compound & method & remark & neutral-state formation energy at Ga-rich chemical potentials, with alpha-phase tin as the Sn source [eV] & neutral-state formation energy at Te-rich chemical potentials, with alpha-phase tin as the Sn source [eV] \\
\hline
Ga-site Sn in free-standing GaTe single layer & HSE06 & a lower bound, as the guest's own compounds aren't counted; not checked against measurements & 1.51 & 0.57 \\